ωB97M-V//ωB97X-D3(BJ) run on encounter complex for gas-phase conversion of WBr5 and TiCl4 into WBr4Cl and TiBrCl3 by ligand exchange, doublet (remark: not checked against measurements; strong spin-orbit coupling is left out) finished: enthalpy at 298 K with respect to the infinitely separated reactants = -16.4 kJ/mol
PW6B95-D3(BJ)//ωB97X-D3(BJ) run on the gas-phase oxidative addition CuCp + H2O → CuHCp(OH) (remark: the same calculation in ωB97M-V missed its lab check on transition metals' reaction enthalpies) finished: reaction enthalpy ΔHr (298 K) = 70.2 kJ/mol
hybrid DFT (HSE06) run on interstitial C atom close to the interface between Al2O3 and 4H-SiC(0001), 3.1 Å into the amorphous Al2O3 from interface 1, the Si face, (0001), of 4H-SiC against Al2O3, bonded to 1 Al + 2 O at charge +2, bonded to 4 Al at charge -4, Fermi level at the VBM of 4H-SiC, against graphite (remark: one site in one model; includes a wider rearrangement of the stack; the defect moves or rebonds away from this site; its depth differs with its charge; not checked against measurements) finished: formation energy for a defect charge of -3 = 9.19 eV
DFT (r2SCAN) run on hafnium(III) nitride (HfN) (space group Fm-3m), vacancy-mediated migration of Bi, on Hf's site, paired with a vacancy of Hf (remark: not checked against measurements; activation energies built on it missed their lab check) finished: 3D migration barrier = 4.35 eV, maximum saddle-point energy of the dopant-moving jumps, with the lowest dopant–vacancy pair as zero = 1.68 eV
HSE06 on r²SCAN geometries run on aluminum trifluoride (AlF3), F PKA, α-AlF3 structure, bonded to 2 Al, 176-atom cell at 0 K, kicked along [0.86 0.14 -1 0.32], 29° from pointing at a bonded neighbour, on a line that passes 0.9 Å from the Al atom 1.6 Å ahead, one trajectory after a recoil of 29.7 eV (remark: not checked against measurements) finished: highest potential energy of any trajectory frame, referenced to the ideal crystal = 19.54 eV
PBEsol on HSE06 geometries run on aluminium nitride (AlN), Ga_Al–Zn_Al center, charge +1, spin 1, about Cs symmetry, nucleus: Ga with 4 N at 1.92 to 1.98 Å, part of the defect, 4.93 Å from the atom with the most spin (remark: the isotropic part lacks core polarization) finished: isotropic hyperfine parameter a(⁶⁹Ga) = -29.9 MHz, axial hyperfine coupling constant b of ⁶⁹Ga (with A∥ = a + 2b) = 1.51 MHz
r²SCAN on r²SCAN+rVV10 geometries run on Si40C44H60 model of a-SiC:H at 42 at% H, reaction Si-Si + H2S → Si-SH + H-Si of one molecule with one Si-Si bond, at one 2.39 Å bond picked for a low product, with the attacked Si bonded to 2 C and 2 Si, and the leaving Si to 1 H, 2 C and 1 Si at angles of 98°, 116° and 116° to the bond (remark: the same calculation in r2SCAN+rVV10 missed its lab check on reaction energies; the glass is a bond-switching model) finished: ΔEr with respect to the isolated gas molecule and the empty glass host (exothermic if < 0) = 0.30 eV
B3LYP-D4/C-PCM with no outer waters run on [Cu(C3H4N2)2(OH)(H2O)2]⁺ dissolved in water, square pyramidal, doublet, ligand bound by 2 ring N, protonated at ring N ×2; ligand, in any protonation state: imidazole finished: O–H bond length of the H with the most positive partial charge = 0.971 Å, ZPE correction = 544.4 kJ/mol, CN of Cu = 5